Computed values

Calculations on a surface Zn atom (bonded to 3 O, and to C of the adsorbate; 0.2 Å above the adsorbate-free surface's top heavy atom) beside the adsorbed product of the step AlMe3 → AlMe2* + Me* on bare (101̄0) facet of hexagonal wurtzite ZnO (θ = 0.75 nm⁻²) with r2SCAN on r2SCAN+rVV10 geometries (remark: the product may have lower forms) yield a ground-state Bader charge of Zn of 1.08 e and a final-state Bader charge of Zn, including the core-hole charge of 1.65 e.
With DFT-r2SCAN, we obtain for a Zn_Ti center in hexagonal titanium carbosilicide (No. 194) (lowest-energy inequivalent site) a Bader charge on Zn of 0.73 e, a μ(Zn) of 0 Bohr magnetons, a relaxation volume of 1.3 Å3, a shortest Zn-C interatomic distance of 2.12 Å and a shortest Zn-Si interatomic distance of 2.73 Å.
With DFT-r2SCAN, we obtain for the (V_S–V_Zn) defect complex in zinc blende ZnS (No. 216) (in the q = -2 charge state) a mean Bader charge per atom for 3 Zn atoms lying 2.5 Å from the defect center of 0.66 e, a mean Bader charge per atom for 3 S atoms lying 2.8 Å from the defect center of -0.91 e, a mean Bader charge per atom for 6 S atoms lying 3.8 Å from the defect center of -0.94 e and a mean Bader charge per atom for 6 Zn atoms lying 3.9 Å from the defect center of 0.92 e.
Calculations on a Zn_Al center in hexagonal titanium aluminum carbide (Ti₂AlC) (No. 194) with DFT-r2SCAN yield a Bader charge on Zn of -0.99 e, a μ(Zn) of 0 Bohr magnetons, a relaxation volume of -0.1 Å3, a shortest Zn-Ti interatomic distance of 2.88 Å and a shortest Zn-Al interatomic distance of 3.03 Å.